First-principles data

- Sn2ZrGeO8 [I-4], neutral oxygen vacancy (next to 2 Sn and 1 Zr), 24-atom simulation cell, with respect to the elemental phases: LDA (remark: doubtful: it includes the strain energy of another functional's geometry) formation enthalpy 3.72 eV
- In6PAs5 [P1], neutral indium vacancy (site 6 of 6), 24-atom simulation cell, with respect to the elemental phases: LDA (remark: doubtful: it includes the strain energy of another functional's geometry) formation enthalpy 3.78 eV
- rhombohedral Sb2Se3 [R-3m], neutral Li interstitial, 35-atom cell, Se-rich: r²SCAN+D4 (remark: doubtful: it includes the strain energy of another functional's geometry) formation enthalpy -0.97 eV
- AlGaInAs3 [P1], neutral arsenic vacancy (site 1 of 6), 24-atom simulation cell, with respect to the elemental phases: PBE formation enthalpy 2.73 eV
- GaCaGe [P6_3/mmc], neutral germanium vacancy, 36-atom simulation cell, with respect to the elemental phases: PBE (remark: doubtful: it includes the strain energy of another functional's geometry) formation enthalpy 1.27 eV
- CoSn2 [I4/mcm], neutral Sn interstitial, 24-atom cell, Sn-rich: BLYP (remark: doubtful: it includes the strain energy of another functional's geometry) formation enthalpy 7.97 eV
- Ni3PtTi4Si4 [Pm], neutral nickel vacancy (site 1 of 3), 24-atom simulation cell, with respect to the elemental phases: r2SCAN formation enthalpy 2.48 eV
- Li2ClBr [P4/mmm], neutral Cl-on-Br antisite, 32-atom cell, from the pure elements: PET-OMat-S+D3(BJ) (machine-learned potential) formation enthalpy -0.62 eV
- ZnSiN2 (zinc silicon nitride) [P3m1], neutral zinc antisite on the silicon site, 36-atom simulation cell, with respect to the elemental phases: PBE formation enthalpy 1.49 eV
- ordered Ge0.5Si0.5O2 [Cmmm], neutral interstitial oxygen, 24-atom simulation cell, with respect to the elemental phases: SevenNet-0 (machine-learned potential) formation enthalpy 2.72 eV
- Ga5InAs6 [Pmm2], neutral arsenic vacancy (site 3 of 4), 24-atom simulation cell, with respect to the elemental phases: PBEsol formation enthalpy 2.56 eV
- PtRh [R-3m], neutral platinum vacancy, Pt-rich case, periodic cell with 32 atoms: optB88-vdW (remark: doubtful: it includes the strain energy of another functional's geometry) formation enthalpy 0.73 eV
- ordered W0.25Mo0.75S2 [Pmm2], neutral molybdenum vacancy (site 1 of 3), 24-atom simulation cell, with respect to the elemental phases: r²SCAN+D3(BJ)-ATM (remark: doubtful) formation enthalpy 7.14 eV
- Pd2Si [I4/mmm], neutral Si-on-Pd antisite, under +1.5% of biaxial strain in the (001) plane, 24-atom cell, Si-rich: PBEsol formation enthalpy 0.82 eV
- Ca3AsCl3 [Pm-3m], neutral chlorine vacancy, 28-atom simulation cell, with respect to the elemental phases: r²SCAN+D3(BJ) (remark: doubtful: it includes the strain energy of another functional's geometry) formation enthalpy 5.10 eV
- germanium-IV, neutral lattice vacancy, 32-atom simulation cell, with respect to the elemental phases: Tersoff (force field) formation enthalpy 1.89 eV [experiment: Ge (Fd-3m): vacancy formation energy 2 eV (quenching)]
- CsRbSnI6 [F-43m], neutral Rb-on-Cs antisite, 36-atom cell, from the pure elements: PBE (remark: doubtful: it includes the strain energy of another functional's geometry) formation enthalpy 0.33 eV
- Al3Ag [Cmmm], neutral silver antisite on the aluminum site (next to 4 Ag and 8 Al), Ag-rich case, periodic cell with 32 atoms: PET-MAD-S 1.6 (machine-learned potential) formation enthalpy -0.07 eV
- GeAsSe, neutral arsenic vacancy in a sheet, 24-atom simulation cell, with respect to the elemental phases: r2SCAN formation enthalpy 1.95 eV
- In3GaSb4 [P-43m], neutral Sb vacancy, 32-atom cell, from the pure elements: PBE (remark: doubtful) formation enthalpy 2.15 eV
- HfTe2 (hafnium ditelluride) [P-3m1], neutral interstitial tellurium, Hf-rich case, periodic cell with 27 atoms: LDA (remark: doubtful: it includes the strain energy of another functional's geometry) formation enthalpy 3.85 eV
- ZnLaPO [P4/nmm], neutral oxygen vacancy, -2.4% biaxial strain in the (001) plane of the ordered structure, 32-atom supercell, referenced to the pure elements: MACE-MPA-0+D3(BJ) (machine-learned potential) formation enthalpy 5.77 eV
- ordered Sn0.25Ge0.75 [P-4m2], neutral lithium interstitial, Sn-rich case, periodic cell with 32 atoms: PET-OMat-S (machine-learned potential) formation enthalpy -0.37 eV
- wurtzite boron nitride, neutral nitrogen vacancy, N-rich case, periodic cell with 48 atoms: PBE formation enthalpy 7.66 eV
- MoSSe [P-6m2], neutral sulfur antisite on the selenium site, 24-atom simulation cell, with respect to the elemental phases: PBE+D3(BJ) formation enthalpy -0.56 eV
- TiZrN [Pmn2_1], neutral nitrogen vacancy, 24-atom simulation cell, with respect to the elemental phases: PET-OMat-S (machine-learned potential) formation enthalpy 4.09 eV
- PtNiCuAl3 [P4mm], neutral Pt vacancy, 24-atom cell, from the pure elements: PBEsol formation enthalpy 1.50 eV
- InScY2N4 [I4/mmm], neutral indium vacancy, 32-atom simulation cell, with respect to the elemental phases: PBE formation enthalpy 3.66 eV
- ScIn2AlO6 [R3], neutral Sc-on-In antisite (site 1 of 2), 40-atom cell, from the pure elements: PBEsol formation enthalpy -4.83 eV
- ordered Sn0.5Ge0.25Si0.25 [P3m1], neutral tin antisite on the germanium site (next to 1 Si and 3 Sn), 32-atom simulation cell, with respect to the elemental phases: PBE (remark: doubtful: it includes the strain energy of another functional's geometry) formation enthalpy 0.43 eV
- B3P2As [I-4m2], neutral boron vacancy (next to 2 As and 2 P), 30-atom simulation cell, with respect to the elemental phases: SevenNet-0 (machine-learned potential) formation enthalpy 1.13 eV
- LiSbSe2 [R-3m], neutral antimony vacancy, 28-atom simulation cell, with respect to the elemental phases: PBE+D4 formation enthalpy 2.10 eV